At the PET-OMat-S (machine-learned potential) level, BaTa<sub>2</sub>P<sub>2</sub> (barium tantalum phosphide) (space group I4/mmm) shows a bulk modulus of 79 GPa.

According to DFT-LDA, ScIn<sub>2</sub>AlN<sub>4</sub> (scandium indium aluminum nitride) (space group C2/m) has a computed band gap of 1.48 eV.

At the r2SCAN+rVV10 level, the Ta-Cu compound TaCu<sub>5</sub> (space group Cmmm) shows a density of states within about 0.2 eV of the Fermi level of 0.554 states/eV per atom.

According to HISS, BaCu2BP (space group I4mm) (on the lattice of BaIr2BP) has a computed band gap of 0.00 eV.